r2SCAN predicts that monoclinic O7 Sc2 Sn2 (C2/m) has an electron effective mass of 0.49 m_e.
r2SCAN gives tetragonal Ag1 Ba1 O4 Sb1 (P4̄2c) an electron effective mass of 0.49 m_e.
rVV10 predicts that monoclinic C₈H₈Cl₄ (P2₁/c) (remark: doubtful) has an electron effective mass of 1.57 m_e.
PBEsol predicts that tetragonal Cs1 Na2 Sb1 Se4 (I4̄2m) (-0.8% uniaxial strain along [100]) has an electron effective mass of 0.72 m_e.